DFT results

second transition state in the aqueous cleavage of the Si-C bond of Si(OH)2F-CH2SiH3 (a cluster model of SiC or SiCO) by HF2⁻, 3 further explicit waters, etchant at 1 mol/L, associative path; at this point: Si-C breaks and H transfer; B3LYP-D4/C-PCM; Si-C bond distance (bond to the leaving group): 2.057 Å; magnitude of the imaginary vibrational frequency: 977 cm-1
gaseous PH2(OMe), name: methoxyphosphine; B2GP-PLYP-D3(BJ)//ωB97X-D3(BJ) (remark: not checked against measurements); vertical ionisation energy (VIE): 9.93 eV; adiabatic ionisation energy: 8.76 eV
α-quartz SiO2 [P3_221], interstitial boron atom (B_i), most stable configuration of each charge state; DFT-HSE06 (remark: a doubtful state; not checked against measurements); (1+/3+) CTL above the VBM: 2.55 eV
clean molybdenum (110) surface, H2 adsorbed on a full inhibitor layer of 1,3-dimethylimidazol-2-ylidene (bound by IMe → C5H7N2* + ½ H2; 2.6 per nm²), surface cell area 1.54 nm²; transition-state theory on r2SCAN+rVV10 (remark: this method missed its lab check on layers' densities and losses); Arrhenius activation energy of molecular desorption at 250 °C: 0.00 eV; log10 of the pre-exponential factor for molecular desorption in s⁻¹ at 250 °C: 12.8; log10 of the rate coefficient for molecular desorption in s⁻¹ at 150 °C: 12.7; log10 of the rate coefficient for molecular desorption in s⁻¹ at 250 °C: 12.7; log10 of the rate coefficient for molecular desorption in s⁻¹ at 350 °C: 12.7; log10 of the rate coefficient for molecular desorption in s⁻¹ at 450 °C: 12.7
product complex (PC) for the ligand exchange NbF5(g) + SiH(CH3)3(g) → NbHF4(g) + SiF(CH3)3(g), S = 0; ωB97X-D3(BJ); molar entropy at 298 K and 1 bar referenced to the isolated reactants: -140.3 J/(mol K); Hirshfeld charge of the first reactant fragment: -0.17 e
monoclinic HfO2 [P2_1/c], interstitial hydrogen atom next to a niobium atom occupying a hafnium lattice site (H_i–Nb_Hf), charge state 0, C1 symmetry; RPBE at r2SCAN's lattice; hydrogen–niobium bond distance in the defect center: 1.727 Å
Ta2AlC [P63/mmc], H migration by the interstitial mechanism, no tunneling, in the fastest direction, within the (001) plane, under 1 bar of H2, as if the solution stayed dilute and no compound formed; RPBE + harmonic transition-state theory on rescaled r2SCAN geometries and vibrations (remark: not checked against measurements); log10 P (permeability in atoms/m/s, T = 100 °C): 5.7; log10 P (permeability in atoms/m/s, T = 400 °C): 11.6; log10 P (permeability in atoms/m/s, T = 800 °C): 14.4
bare TiN(100), reaction [C5H7O2]* + Ru(dmbd)(CO)3 → [C5H7O2]Ru(dmbd)(CO)2* + CO (Ru(dmbd)(CO)3 = tricarbonyl(2,3-dimethylbutadiene)ruthenium) at a full inhibitor layer of acetylacetone (enol) (bound by Hacac → C5H7O2* + ½ H2; 3.4 per nm²), 1.78 nm² cell, gas at 10 Pa; transition-state theory on rev-vdW-DF2//r2SCAN+rVV10 (remark: not checked against measurements; from a constrained structure, not a true saddle; its electronic state is in doubt; with estimated vibrations); log10 of the rate constant from the adsorbed state in s⁻¹ at 250 °C: -42.2
a-InGaZnO4 cooled at a rate of 3 × 10¹² K/s, metal with a share of the trapped electrons at an O vacancy holding one H (charge -1; with two electrons trapped on metals); r2SCAN ΔSCF (remark: not checked against measurements; a learned potential made the glass; most sites may ionize in a larger cell; some sites include a lasting rearrangement of the glass; most sites are probably less stable than at charge +1); 1σ spread of the Ga 2p core-level binding-energy shift over 14 sites where that atom is Ga: 0.21 eV
pair of neutral In atoms in vacuum, lowest-energy spin-unrestricted solution found; scalar-relativistic LDA (remark: unlike r2SCAN's); number of spin-up minus spin-down electrons with the atoms 0.5 Å apart: 2
H2 adsorbed on bare anatase TiO2(101), coverage 0.86 per nm², intact; r2SCAN+rVV10; net QTAIM charge of the adsorbate: 0.01 e; vacuum level shift upon adsorption: -0.12 eV
monoclinic W2As3 [C2/m], crystal structure from r²SCAN, cell edges b, c, a in order of increasing length; HSE06 + Boltzmann transport with a constant mean free path (remark: the same calculation in r2SCAN missed its lab check; a component's sign depends on the scattering that is assumed); direction-averaged ordinary low-field Hall coefficient RH at 295 K (negative for electrons): 1.67 ×10⁻¹⁰ m³/C